DFT results

clean C54 TiSi$_2$(001) surface, surface Ti atom (bonded to 8 Si, and to S of the adsorbate; level with the adsorbate-free surface's top heavy atom) beside intact adsorbed H2S, adsorbate coverage of 0.64 per nm²
functional: PBEsol ΔSCF on r²SCAN+rVV10 geometries
remark: its lab check passed, but had no case like this; the thin slab distorts; the surface is metastable, as it has a lower form; at best metastable, as a reacted form is lower
binding energy offset of the titanium 2p3/2 photoemission peak from the substrate's own peak: 0.46 eV

clean (100) surface of TiN, surface Ti atom (bonded to 5 N, and to Cl of the adsorbate; level with the adsorbate-free surface's top heavy atom) beside reacted SiMe3Cl (split into C3H9Si (on N and Ti) and Cl (on Ti)), adsorbate coverage of 0.86 per nm²
functional: r²SCAN ΔSCF on r²SCAN+rVV10 geometries
remark: its lab check passed, but had no case like this; other products may be lower
binding energy offset of the titanium 2p3/2 photoemission peak from the substrate's own peak: 0.42 eV
Ti 2p3/2 core-level shift excluding final-state screening, relative to the same line of the substrate: 0.51 eV
relaxation contribution to the Ti 2p3/2 chemical shift with respect to the substrate peak: -0.09 eV